Computed values

| Compound | Symmetry | Case | Theory | Remark | Result |
|---|---|---|---|---|---|
| clean TiN(100) | - | reaction MoOCl4 → MoOCl3* + Cl* at a full inhibitor layer of butanal (bound by butanal → C4H7O* + ½ H2; 5.6 per nm²), less one molecule per cell,, 1.78 nm² slab cell, gas phase at 10 Pa | transition-state theory on rev-vdW-DF2//r2SCAN+rVV10 | not checked against measurements; from a constrained structure, not a true saddle; with estimated vibrations | base-10 logarithm of the reactive sticking coefficient, 400 °C -1.4 |
| acetone adsorbed on bare cubic TaN(100), distorted | - | not dissociated, surface concentration 0.65E14 cm-2 | rev-vdW-DF2 | the same calculation in r2SCAN+rVV10 missed its lab check; the thin slab distorts; the surface is metastable, as it has a lower form | binding energy to the surface (negative if bound) -2.06 eV |
| clean GaAs(110) | - | surface Ga atom (bonded to 3 As, and to O of the adsorbate; 0.4 Å below the adsorbate-free surface's top heavy atom) beside intact adsorbed acetylacetone (enol), θ = 0.74 nm⁻² | r2SCAN+rVV10 | - | shortest Ga–As bond 2.44 Å; maximum Ga–As bond length 2.45 Å; r(Ga_surf–O_ads) 2.04 Å |
| amorphous phase of In-Ga-Zn-O with 3:2:1 cation stoichiometry | - | O atom (neighbours Ga at 1.83 Å (which has 4 O), In at 2.12 Å (4 O), In at 2.18 Å (6 O); 4.22 Å from the defect) at an O vacancy holding one H (charge 0; as H on metal; the missing O was bonded to 1 In, 1 Ga and 1 Zn; nearest metals Zn at 1.9 Å, Ga at 1.9 Å, In at 2.2 Å, Ga at 3.3 Å and Ga at 3.8 Å) | HSE06 on r2SCAN geometries | a learned potential made the glass; this form is never the stable one in HSE06 | N$_{s}$↑ − N$_{s}$↓ in the atom's PAW sphere 0.010 electrons; p component of the local spin magnetization in the PAW sphere 0.074 electrons |
| orthorhombic Rh2 Ta1 | Pnma, No. 62 | crystal structure from r2SCAN, cell edges b, a, c in order of increasing length | r2SCAN+SOC | - | G/A (ballistic) across (001) 0.330 ×10¹⁵ S/m²; G/A (ballistic) across (100) 0.248 ×10¹⁵ S/m²; G/A (ballistic) across (010) 0.286 ×10¹⁵ S/m²; G/A (ballistic) across (110) 0.272 ×10¹⁵ S/m²; G/A (ballistic) across (101) 0.273 ×10¹⁵ S/m²; G/A (ballistic) across (011) 0.292 ×10¹⁵ S/m² |
| mono-Cl-terminated Si(100)-(2×1) (one Cl bonded to each dimer atom) | - | etch step (*Si)2(*SiCl)Si• + HBr(g) → (*Si)2(*SiCl)SiBr + H(g) (the dangling bond taking Br from HBr), periodic surface cell, 1.18 nm² in area | transition-state theory on HSE06-D3(BJ)//r2SCAN+rVV10 | this method missed its lab check on barriers; semilocal DFT tends to lower or remove radicals' barriers | log10 of the reaction rate per free site (s⁻¹) from the gas at 1 Torr and 25 °C -0.9; log10 of the reaction rate per free site (s⁻¹) from the gas at 1 Torr and 250 °C 1.2; log10 of the reaction rate per free site (s⁻¹) from the gas at 1 Torr and 600 °C 2.5; log10 of the rate coefficient in s⁻¹ for crossing the activation barrier from the adsorbed state, 25 °C 3.5; log10 of the rate coefficient in s⁻¹ for crossing the activation barrier from the adsorbed state, 250 °C 7.6; log10 of the rate coefficient in s⁻¹ for crossing the activation barrier from the adsorbed state, 600 °C 9.9 |
| gaseous InCl2(NH2) | - | name: amidodichloroindium | ωB97X-D3(BJ) | - | zero-point energy correction 0.748 eV; harmonic frequency of the softest vibrational mode 92 cm^-1; max. harmonic vib. freq. 3696 cm^-1 |
| a-GaZnO (Ga:Zn = 1:1) | - | O atom (bonded to 3 Ga; 2.78 Å from the defect) at interstitial H (charge -1; as a hydroxyl; nearest metals Ga at 2.4 Å, Ga at 2.5 Å, Zn at 2.5 Å, Ga at 2.7 Å and Ga at 2.9 Å) | DFT-r2SCAN | such values missed their lab check; a learned potential made the glass; metals trap two of the electrons, and in HSE06 such forms are almost never as stable as charge +1; includes a lasting rearrangement of the glass | NQCC C_Q for ¹⁷O 5.29 MHz; asymmetry parameter η of the electric field gradient tensor 0.30 |
| nitrogen substituting for oxygen in amorphous indium gallium zinc oxide (In:Ga:Zn = 5:1:6) | - | charge -1, as a nitride ion, with N bonded to Ga at 1.83 Å, Zn at 1.87 Å, Zn at 2.02 Å, In at 2.05 Å | DFT-r2SCAN | a learned potential made the glass | highest harmonic frequency from a partial Hessian of the defect atoms only 744 cm^-1; AIM charge q(N) of that atom -1.53 e |
| hexagonal Hf | P6$_{3}$/mmc, No. 194 | Nb solute atom at an Hf lattice site near the I2 SF on (0001) | DFT-r2SCAN | this method missed its lab check | Δγ per 1% of sites (dilute random solution estimate) -10.3 mJ/m² |
| interstitial O in a-InGaZnO$_{4}$ at a reduced density of 5.24 g/cm³ | - | at a site where it rests at charge 0 as a peroxide ion, with O bonded to Ga at 1.99 Å, In at 2.21 Å, and O bonded to Zn at 2.07 Å, In at 2.25 Å, Zn at 2.29 Å | DFT-r2SCAN | a learned potential made the glass; not checked against measurements, and a related check on crystals missed; a single hole may be bound too weakly; one site in one model; includes a lasting rearrangement of the glass; a lower form of another sort isn't counted; the holes would rather be in the valence band | (-/2-) thermodynamic transition level below the conduction band edge 1.49 eV; (-/2-) thermodynamic transition level above the valence band edge -0.14 eV |
| the gas-phase ion-pair formation e⁻ + SiMe2 → SiMe⁺ + CH3⁻ + e⁻ | - | - | B2GP-PLYP-D3(BJ)//ωB97X-D3(BJ) | not checked against measurements | minimum energy thermochemically required for the reaction at 0 K 10.06 eV |
| InGaZnO$_{4}$:Nb (R3m, 11.1% substitution on the In site, [Nb] = 1.4×10²¹ cm⁻³) | - | crystal with separate Ga and Zn layers, neutral dopants in a periodic supercell, undoped r2SCAN lattice parameters, C$_{s}$ site symmetry, without SOC | HSE06 on r2SCAN geometries | not checked against measurements; another form is close in energy, and other methods may prefer it | mag. moment/dopant 1 μ_B; spin magnetic moment at the Nb site 0.79 μ_B; magnetic moment on the ligands of Nb -0.01 μ_B |
| amorphous SiO2 with 4.1 OH per nm² | - | (2,4-dimethylpentadienyl)(ethylcyclopentadienyl)ruthenium adsorbed on a full inhibitor layer of bis(dimethylamino)dimethylsilane (bound by SiMe2(NMe2)2 + H* → SiC4H12N* + C2H7N; 2.1 per nm²), 1.45 nm² cell | transition-state theory on r2SCAN+rVV10 | not checked against measurements; one patch of a glass that a learned potential made; the slab has a lower form; with estimated vibrations | Arrhenius E$_{a}$ for molecular desorption at 250 °C 0.69 eV; log10 A (s⁻¹), molecular desorption, 250 °C 18.9; log10[k$_{des}$,mol (s⁻¹)] at 150 °C 10.6; log10[k$_{des}$,mol (s⁻¹)] at 250 °C 12.2 |
| wurtzite ZnO | - | molybdenum incorporated on the zinc sublattice, q = +4, defect density 1×10²⁰ cm⁻³, without phonon-carrier scattering | PBEsol (partly with r2SCAN force constants) + T-matrix and Boltzmann transport | the same calculation in r2SCAN missed its lab check on dopants that give free carriers; the defect's scattering is probably a little low; the change in the bonds probably reaches beyond the atoms calculated; rough, as a distortion around the defect is nearly unstable | κ$_{lat}$ perpendicular to c at 300 K 16.6 W/m·K; c-axis lattice thermal conductivity κ$_{L}$ at 300 K 17.7 W/m·K |
| a free-standing (111) film of 5 cation layers cut from monoclinic (P21/c) Hf0.5Zr0.5O2 | - | Hf and Zr in alternate planes, with 6 H2O taken up on each face per 49 Å² cell | one-shot HSE06 on r2SCAN+rVV10 orbitals and geometries | this method missed its lab check; some molecules are loosely bound and turn easily; sensitive to the arrangement of H; the k-mesh can miss a band edge | bulk-referenced ionization potential on the side with the higher vacuum level 6.87 eV; IP (bulk VBM, lower-vacuum-level side) 6.83 eV |
| gas-phase dissociative ionization e⁻ + EtOH → OEt + H⁺ + 2 e⁻ | - | parent molecule: ethanol | r2SCAN-D4//ωB97X-D3(BJ) | a structure keeps a stray imaginary mode | minimum energy thermochemically required for the reaction at 0 K 17.73 eV |
| a-InGaO (In:Ga = 3:1) | - | O atom (bonded to 2 In and 2 Ga; 2.89 Å from the defect) at an O vacancy (charge +2; the missing O was bonded to 3 In; nearest metals In at 2.3 Å, In at 2.4 Å, In at 2.5 Å, In at 2.8 Å and Ga at 3.7 Å) | DFT-r2SCAN | not checked against measurements; a learned potential made the glass; without the cell's charged background, about 0.2 eV higher per unit of positive charge; with the core hole its sign may differ | initial-state ΔBE(O 1s) vs. the O mean in the defect-free film 0.24 eV; initial-state O 1s core-level shift (CLS) from the same atom's binding energy in the pristine structure 0.13 eV |
| zincblende SiGe | F$\bar{4}$3m, No. 216 | vacant silicon site, an ordered alloy, charge +1, spin 1/2, about C3v symmetry, nucleus: Si with 4 Ge at 2.40 to 2.43 Å, 5.95 Å from the atom with the most spin, mean of 3 alike | DD-PBE0 on HSE06 geometries | sensitive to the k-mesh | local spin population from Voronoi analysis 0.022 electrons |
| IrSn4 | Ccce | r2SCAN structure, axes c < a < b | DFT-r2SCAN | - | G/A (ballistic) across (001) 0.380 ×10¹⁵ S/m²; G/A (ballistic) across (100) 0.392 ×10¹⁵ S/m²; G/A (ballistic) across (010) 0.314 ×10¹⁵ S/m²; G/A (ballistic) across (110) 0.395 ×10¹⁵ S/m²; G/A (ballistic) across (101) 0.406 ×10¹⁵ S/m²; G/A (ballistic) across (011) 0.390 ×10¹⁵ S/m² |
| zincblende BN | - | interstitial nitrogen, charge -1, atom: N with 1 N at 1.31 Å and 2 B at 1.39 Å, part of the defect | PBEsol ΔSCF on r2SCAN geometries | such values missed their lab check | change in nitrogen 1s binding energy from its perfect-crystal value -3.02 eV |
| isolated Rh⁰–La⁰ atom pair | - | lowest-energy state found, with respect to the isolated atoms | scalar-relativistic CCSD(T) | not checked against measurements | interatomic potential at 0.6 Å 1913.8 eV; interatomic potential at 0.7 Å 1104.6 eV; interatomic potential at 0.9 Å 421.6 eV; interatomic potential at 1 Å 257.9 eV; interatomic potential at 1.1 Å 156.1 eV; interatomic potential at 1.2 Å 93.69 eV |
| the gas-phase reaction BiMe2(NEt2) → BiMe2 + NEt2 | - | - | ωB97M-V//PBE0-D3(BJ) | not checked against measurements | enthalpy of bond dissociation at 298 K 170.1 kJ mol⁻¹; reaction free energy at 298 K and 1 bar 113 kJ mol⁻¹; reaction free energy at 500 K and 1 bar 75 kJ mol⁻¹; reaction free energy at 700 K and 1 bar 37 kJ mol⁻¹ |
| β-Ga$_{2}$O$_{3}$(010) slab with a fluorinated surface holding 11.6 F per nm² | - | ligand transfer F* + BCl3 → Cl* + BFCl2, which hands Cl to a top Ga atom (originally bonded to 3 F and 2 O; already with 1 Cl in place of as many F), periodic surface cell, 1.37 nm² in area | HSE06-D3(BJ)//r2SCAN+rVV10 | not checked against measurements; the surface is metastable, as it has a lower form | ΔE$_{ads}$ before reaction (negative if bound) -1.25 eV |
| one additional O atom incorporated in an amorphous Ti$_{42}$Si$_{8}$N$_{50}$ matrix | - | in one cell, at the highest saddle of the easiest endless path, with nearby atoms Ti 1.88, Ti 2.02, Si 2.25 Å away, without zero-point energy | DFT-r2SCAN | not checked against measurements; for H in metallic glasses such barriers are mostly above the measured ones; a learned potential made the glass | E$_{a}$ per atom for permeation from triplet O$_{2}$(g) -1.82 eV; diffusion activation energy 3.14 eV |
| cleavage of hydrogen from surface-bound CH$_{3}$C, with CH$_{2}$C and H both staying adsorbed, on RuAl(100) terminated by aluminum | - | - | optB88-vdW//rev-vdW-DF2 | the same calculation in rev-vdW-DF2 missed its lab check | E$_{a}$ from the adsorbed reactant 0.68 eV |
| N in place of one Co atom 0.1 Å below the Co/Si-terminated CoSi(100) surface | - | N relaxes off the site | r2SCAN+rVV10 on rescaled rev-vdW-DF2 geometries | the same calculation in rev-vdW-DF2 missed its lab check on pure metals; the slab may have a lower magnetic state; the clean slab may be magnetic | ΔE for host + NH$_{3}$(g) → host with N replacing one Co + 3/2 H$_{2}$(g) + Co(s, ferromagnetic) 0.93 eV |
| the reaction Ru(cymene)(tmm)* → Ru(CH2C(CH)CH2)(cymene)* + H* on Ru(0001) | - | cymene: p-cymene, tmm: trimethylenemethane | optB88-vdW//rev-vdW-DF2 | this method puts whole depositions too far uphill | Δ$_{r}$E for separately adsorbed species -2.87 eV |
| gaseous PH2Br | - | name: bromophosphine | ωB97X-D3(BJ) | - | Hirshfeld charge of the phosphorus atom 0.10 e; net charge on each H atom from Hirshfeld population analysis 0.00 e; Hirshfeld charge of the bromine atom -0.10 e |
| clean Rh(111) | - | surface Rh atom (bonded to 9 Rh, and to Hf of the adsorbate; level with the adsorbate-free surface's top heavy atom) beside intact adsorbed HfCl4, θ = 1.01 nm⁻² | RPBE ΔSCF on r2SCAN+rVV10 geometries | its lab check passed, but had no case like this | Rh 3d5/2 core-level binding energy (CLBE, Fermi-level reference, aligned to one measured peak) 306.99 eV; Rh 3d5/2 binding energy shift relative to the substrate peak -0.23 eV |
| monoclinic HfO$_{2}$ | P2$_{1}$/c, No. 14 | interstitial molybdenum atom, defect charge +2, spin quantum number 1, point symmetry close to -1 (C$_{i}$) | DD-PBE0 on HSE06 geometries | the ground state is unsure | total spin-up minus spin-down population of the Hf atoms 0.03 electrons; total spin-up minus spin-down population of the Mo atoms 1.55 electrons; total spin-up minus spin-down population of the O atoms 0.42 electrons |
| 1T-HfS$_{2}$ | P$\bar{3}$m1, No. 164 | interstitial zinc atom | HSE06 + a hydrogenic model with r2SCAN's band mass | a lower state may be missing; this method missed its lab check | (2+/+) thermodynamic transition level above the valence band edge 1.74 eV; (2+/+) thermodynamic transition level below the conduction band edge 0.10 eV; (+/0) thermodynamic transition level above the valence band edge 1.81 eV; donor ionization energy (+/0) 0.02 eV |